At the HSE06 ΔSCF on r²SCAN geometries level, a V_Be-Hᵢ pair in bromellite (BeO) (charge -1, atom: Be with 4 O at 1.57 to 1.69 Å, 2.6 Å from the defect) (remark: such values missed their lab check, which had only other elements) shows a Be 1s core-level shift relative to the perfect crystal of -1.01 eV.